Task: estimate the PET-OMat-S (machine-learned potential) result for TiNiGeSi [Pmn21].
Answer: formation energy -0.4 eV per atom

Task: estimate the hybrid DFT (HSE06) result for Mg2ZnO3 [P-3m1] (-1.5% uniaxial strain along [0001]).
Answer: calculated bandgap energy 5.0 eV

Task: estimate the DFT (r2SCAN) result for tetragonal TiTaNb₅N₇ [I4mm] (strained +1.2% in shear between [001] and [100]).
Answer: calculated bandgap energy 0.0 eV

Task: estimate the DFT (LDA) result for rhombohedral hafnium nitride bromide (HfNBr) [R3̄m] (using the HfNCl cell parameters).
Answer: hole effective mass mh* harmonically averaged over directions 0.560 m₀